Calculated properties

- Zr₂TaNb₅O₁₂ (space group P1): MACE-MPA-0+D3(BJ) (machine-learned potential) formation energy -2.67 eV/atom